At the PBEsol level, rhombohedral ordered InTe0.5S0.5 in R-3m, #166 (at a pressure of 1 GPa) shows a volume of 25 Å³ per atom.

At the PBE level, orthorhombic Al2LaLuO6 in Imm2, #44 shows a density of 7.167 g/cm³, a mean distance to the nearest neighbour of 1.994 Å, a lattice constant a of 5.338 Å, a lattice constant b of 7.545 Å, a lattice constant c of 5.337 Å and a mean distance from the Lu site to its 5 nearest neighbours of 2.303 Å.

At the r²SCAN0 level, tetragonal LiMnO4P in P-42_1m, #113 (remark: not the ground state) shows a magnetic moment of 0.7 μB per atom.

According to LDA, monoclinic ordered Sn0.25Ge0.75Se in Pm, #6 ((001)-plane biaxial strain: +0.75%) (remark: doubtful) has an electron effective mass of 0.24 electron masses.